Computed values

compound & space group & system & method & remark & magnetization M [Bohr magnetons per atom] & expt. \\
\hline
trigonal CrTiNbN₃ & P3m1 & -3% biaxial strain in (0001), no Poisson relaxation & optB88-vdW & - & 0.35 & - \\
LiSrTiH6 & F-43m & - & PBEsol & - & 0.11 & - \\
trigonal VSi₄C₄Sn & P3m1 & - & r2SCAN & - & 0.30 & - \\
AgCrSSe & R3m & at 3 GPa & PBEsol+U & - & 0.75 & - \\
Li3Co2AuO6 & C2/m & on the lattice of Li3Co2CuO6 & PBEsol & - & 0.11 & - \\
tetragonal La₂RuAlO₆ & P4/mmm & P = 2.5 GPa & PBEsol & doubtful & 0.02 & - \\
CsCl-type MnZn & - & (001) biaxial strain, ε = -3.6% & PBE & - & 0.00 & - \\
full-Heusler FeCo₂In & - & ε_[111] = -1%, uniaxial & PBE & - & 1.28 & - \\
monoclinic HfMo₂TiO₈ & P2/m & ε_[001] = +0.5%, uniaxial & r2SCAN & - & 0.33 & - \\
trigonal vanadium diselenide & P3̄m1 & - & WC & - & 0.00 & - \\
monoclinic CsLi₃Fe₄F₁₂ & Pm & - & PBE+U & - & 0.00 & - \\
IrRuCl6 & - & sheet, +2% uniaxial strain along a shortest lattice vector & r2SCAN & - & 0.12 & - \\
tetragonal TiNb₃Co₄ & P4/mmm & - & PBE & - & 0.77 & - \\
tetragonal LaFeAl₂O₆ & P4/mmm & - & PBEsol & not the ground state & 0.50 & - \\
fcc cobalt & - & - & PBEsol & - & 1.61 & saturation moment per atom 1.7 μB (fcc, approximate value) \\
hexagonal WReS₄ & P6̄m2 & - & rSCAN & - & 0.15 & - \\